crystal	space group	system	method	volume per atom [A^3/atom]
MnNi7 intermetallic	Fm-3m	P = 8 GPa	r2SCAN	10.4
NbCoNi2Al4 intermetallic	P4/mmm	-	PBEsol	12.9
zirconium tin sulfide (Zr4SnS10)	C2/m	-	rev-vdW-DF2	22.7
Ag8Cu intermetallic	C2/m	+4.5% equibiaxial strain in (100)	GFN1-xTB (tight binding)	19.0